At the PBEsol level, the band of the Si-O stretch of OH bonded to Si (mixed with the bend of OH bonded to Si; motion of the slab's own bonds; the higher in wavenumber of 2 such; 2 modes per cell) at the reacting site after the step Hf-O-H* + SiMe3(NMe2) → Hf-O-SiMe3* + HNMe2 (earlier: HfCl4 binds at O-H and loses Cl as HCl, then H2O replaces the grafted group's Cl with OH, releasing HCl (three times)) on (101)-oriented alpha-cristobalite SiO2 with 4.9 Q3 Si-OH surface sites per nm² (A_cell = 1.6 nm²) (remark: such values missed their lab check in r2SCAN+rVV10; another conformer than in r2SCAN+rVV10; the product may have lower forms) shows a harmonic wavenumber (intensity-weighted mean) of 963 cm-1. At the r2SCAN ΔSCF level, a Mo atom (bonded to 2 O at 2.16 to 2.27 Å and 9 Mo at 2.66 to 3.24 Å; bonded to the added O; in the electrode's outer plane) at interstitial O (1.5 Å outside the electrode's outer plane) in a stack of monoclinic HfO2(010) between Mo(110) electrodes (remark: atoms' shifts narrowly missed their lab check; one small model of the interface) shows a core-level Mo 3d5/2 binding energy (from the Fermi level, calibrated to one measured line) of 228.34 eV and a core-level Mo 3d binding-energy shift (relative to the mean line inside the electrode without the defect) of 0.21 eV. At the HSE06 level, a defect pair of an oxygen vacancy and nitrogen incorporated on the oxygen sublattice in A-type La2O3 (charge 0, spin 1/2, on the O site with 6 La at a mean 2.73 Å and the O site with 4 La at a mean 2.39 Å, about Cs symmetry, nucleus: La with 7 O at 2.35 to 2.75 Å, 3.82 Å from the atom with the most spin, mean of 2 alike) (remark: the isotropic part lacks core polarization) shows a principal ¹³⁹La hyperfine value (smallest in size) of 11.1 MHz, a principal ¹³⁹La hyperfine value (middle in size) of 11.2 MHz and a principal ¹³⁹La hyperfine value (largest in size) of 11.7 MHz. At the transition-state theory with Eckart tunneling on PW6B95-D3(BJ)//ωB97X-D3(BJ) level, the gas-phase protolysis SiH(N(CH3)2)3 + HI → SiHI(N(CH3)2)2 + HN(CH3)2 (remark: the same calculation in ωB97M-V missed its lab check on rates; overstated, as the saddle lies below the reactants) shows a log10 of the rate constant in cm³ molecule⁻¹ s⁻¹ (100 °C, high-pressure limit) of -11.9, a log10 of the rate constant in cm³ molecule⁻¹ s⁻¹ (200 °C, high-pressure limit) of -12.4, a log10 of the rate constant in cm³ molecule⁻¹ s⁻¹ (300 °C, high-pressure limit) of -12.7 and a log10 of the rate constant in cm³ molecule⁻¹ s⁻¹ (400 °C, high-pressure limit) of -12.9. At the r2SCAN level, Bi on Ti's site in TiTaN2 [I41/amd] (an ordered alloy) shows a Bader charge of Bi of 1.67 e, a magnetic moment of Bi of 0 μB, a relaxation volume of 15.4 Å³ and a shortest Bi-N distance of 2.31 Å. At the ωB97M-V//ωB97X-D3(BJ) level, the gas-phase protolysis InF2I + HI → InFI2 + HF shows a reaction enthalpy at 298 K of -82.4 kJ/mol, a Gibbs energy of reaction at 100 °C and 1 bar of -79.2 kJ/mol, a Gibbs energy of reaction at 200 °C and 1 bar of -78.2 kJ/mol, a Gibbs energy of reaction at 300 °C and 1 bar of -77.1 kJ/mol and a Gibbs energy of reaction at 400 °C and 1 bar of -76.0 kJ/mol. At the ωB97X-D3(BJ) level, gaseous PtF(acac) (name: (acetylacetonato)fluoroplatinum) shows a Pt-F distance of 1.923 Å, a shortest Pt-O distance (center to ligand) of 1.936 Å, a longest Pt-O distance (center to ligand) of 1.986 Å, a smallest F-Pt-O angle of 94 degrees, a largest F-Pt-O angle of 171 degrees and a O-Pt-O angle of 95 degrees. According to r2SCAN+rVV10//rev-vdW-DF2, the decomposition of chemisorbed or physisorbed HCN to surface-bound CH and N on Al/Ru-terminated RuAl(110) (remark: not checked against measurements; the slab's lower magnetic state isn't used) has a reaction energy (each species adsorbed separately) of -0.48 eV. According to binary-encounter-Bethe (BEB) theory on G0W0 levels//ωB97X-D3(BJ), gaseous IrCp(NMe3) (name: (cyclopentadienyl)(trimethylamine)iridium) (remark: not checked against measurements) has a total electron-impact ionization cross section at 8 eV of 1.79 Å², a total electron-impact ionization cross section at 10 eV of 4.12 Å², a total electron-impact ionization cross section at 12 eV of 6.48 Å², a total electron-impact ionization cross section at 15 eV of 10.5 Å², a total electron-impact ionization cross section at 20 eV of 17.6 Å² and a total electron-impact ionization cross section at 30 eV of 27.3 Å². According to r2SCAN, an O atom (bonded to 3 Ga; 2.65 Å from the defect) at an O vacancy holding two H (charge 0; as two H on metals; the missing O was bonded to 3 Ga; nearest metals Ga at 1.9 Å, Ga at 2.2 Å, Ga at 2.6 Å, Ga at 2.7 Å and Ga at 2.9 Å) in amorphous Ga2O3 (remark: not checked against measurements; a learned potential made the glass; with the core hole its sign may differ) has an initial-state O 1s binding-energy shift (relative to its element's mean in the defect-free film) of -0.46 eV and an initial-state O 1s binding-energy shift (relative to the same atom without the defect) of -0.19 eV. At the PBEsol on HSE06 geometries level, Al on Ge's site next to N on O's site in alpha-quartz GeO2 [P3121] (charge 0, spin 1, about C1 symmetry, nucleus: Al with 3 O at 1.70 to 1.71 Å and 1 N at 1.97 Å, part of the defect, 1.97 Å from the atom with the most spin) (remark: the isotropic part lacks core polarization) shows an isotropic ²⁷Al hyperfine coupling a of -13.2 MHz and an axial ²⁷Al hyperfine coupling b (A∥ = a + 2b) of 1.17 MHz. At the r2SCAN level, an isolated [0001] nanowire with a diameter of 0.58 nm, made of Ti [P6_3/mmc] (7-atom repeat unit) (remark: this method missed its lab check on elements' work functions; partly reconstructed from the ideal cut; magnetic here, unlike the bulk, perhaps spuriously; counted from a Fermi level inside its gap) shows a work function of 3.21 eV. According to PBEsol, the H adatom on the (111) surface of Al [Fm-3m] (non-reconstructed (332) vicinal, 13.1 Å terraces separated by close-packed type-B steps with triangular microfacets, H at the step in 2-fold coordination with edge Al, H–H spacing 8.5 Å along the step) (remark: converged only to about 0.04 eV) has a change in the work function from the clean surface's of -0.01 eV. According to PBEsol on rescaled r2SCAN geometries, the Cu-H pair (Cu on Ru's site and interstitial H) in Ru [P63/mmc] (96-site supercell, 1.89 Å apart, sharing 4 host neighbours, H beside 5 Ru) (remark: not checked against measurements) has a binding energy (positive if they attract) of 0.058 eV. At the HSE06-D3(BJ)//r2SCAN+rVV10 level, a neutral Se atom on Ge's site in Cl-passivated Ge(110) (lateral cell area of 1.36 nm²) (remark: r2SCAN+rVV10 missed its lab check; includes the strain of a crowded layer) shows a segregation energy from the sixth atomic layer to the top atomic layer (negative if favourable) of -0.92 eV and a segregation energy from the sixth atomic layer to the fourth atomic layer (negative if favourable) of -0.05 eV. According to PBEsol+SOC + Landauer transport, Cu at the Σ9 (114)[1-10] symmetric tilt grain boundary in bcc W (substituting for W, 1.17 solute atoms per nm²) (remark: the same calculation in r2SCAN missed its lab check on pure metals' clean boundaries; the functionals differ widely on the added resistance; may not be converged) has a specific resistance added to the clean boundary's of -0.030 fΩ m², a specific resistance of 1.57 fΩ m², a mean electron reflection probability of 55.8 % and a Landauer conductance per area of 0.3566 ×10¹⁵ S/m². At the RPBE//rev-vdW-DF2 level, the reaction RhCp(CO)2* → Rh(CO)2* + (Cp)* on Rh(211) precovered with 7.9 O per nm² (1.78 nm² cell) (remark: the layer rearranges into a higher form than its reference, and a lower one may exist; an adsorbate's ring lies on the surface, and has nearly left its metal; the reactant is unbound in this method, so this means little) shows an activation barrier from the adsorbed reactant of 0.70 eV. At the RPBE on r2SCAN geometries level, Rh on Mo's site in MoP [P-6m2] (rich limits set by the pure elements or spontaneous vacancies, ignoring other compounds) (remark: not checked against measurements) shows a solution energy (Mo-rich, Rh from bulk Rh) of 1.07 eV and a solution energy (P-rich, Rh from bulk Rh) of -0.19 eV. At the RPBE on rescaled r2SCAN geometries level, an extra O atom in amorphous Ti47N33O20 (in one cell, at the highest saddle of the easiest endless path, with nearby atoms Ti 1.93, Ti 2.00, Ti 2.08, Ti 2.15 Å away, without zero-point energy) (remark: not checked against measurements; the glass itself settled at a site, which makes this unsure; a most stable site has a host atom moved to another place, and a lower one may have been missed; an unconverged hop may be higher; exchange with the host's own atoms wasn't searched, and may be easier; for H in metallic glasses such barriers are mostly above the measured ones; a learned potential made the glass) shows an activation energy of diffusion of 3.08 eV. According to DD-PBE0 on HSE06 geometries, Si on Zr's site next to Y on Zr's site in monoclinic ZrO2 [P21/c] (charge 0, spin 1/2, about C1 symmetry) (remark: a lower, rearranged state exists) has a net spin on all the O atoms of 1.03 electrons, a net spin on all the Si atoms of 0.00 electrons, a net spin on all the Y atoms of 0.00 electrons and a net spin on all the Zr atoms of -0.03 electrons. At the r2SCAN on HSE06 geometries level, copper incorporated on the boron sublattice in zincblende BN (charge -1, spin 1/2, about Cs symmetry, nucleus: Cu with 4 N at 1.81 to 1.82 Å, part of the defect and with the most spin) (remark: not checked against measurements) shows a quadrupole coupling eQVzz/h of ⁶³Cu of 52.2 MHz. According to r2SCAN+rVV10//rev-vdW-DF2, MoBr4/N(CH3)2-covered tetragonal MoSi2(112) (Si-terminated, 4.0 N(CH3)2/nm²) (lateral cell area: 1.24 nm²) (remark: the same calculation in rev-vdW-DF2 missed its lab check on clean surfaces; an adsorbed state may be short-lived; it may split as it lands; it binds differently on the clean surface) has a change in adsorption energy from the clean surface (positive if weaker) of 2.37 eV. At the RPBE//rev-vdW-DF2 level, Al(CH3)2 adsorbed on Al/Sc-terminated Al3Sc(111) precovered with 10.3 Sc per nm² (1.16 nm² cell) (remark: the same calculation in rev-vdW-DF2 missed its lab check on clean surfaces) shows a formation energy (against Al(s), CH4(g) and H2(g)) of 0.22 eV and a change in adsorption energy from the clean surface (positive if weaker) of -0.70 eV. At the ωB97M-V/SMD//B3LYP-D4 level, the second transition state in the aqueous cleavage of the Si-O bond of Si(OSiH3)2(O⁻)-OSiH3 (a cluster model of SiO2 in an alkali) by water (helped by H3PO4) (3 further explicit waters, etchant at 1 mol/L, associative path; at this point: H transfer) shows a Si-O Wiberg bond order (bond to the leaving group) of 0.52, an intrinsic atomic orbital charge on the central Si of 1.86 e and an intrinsic atomic orbital charge on the leaving O of -0.99 e.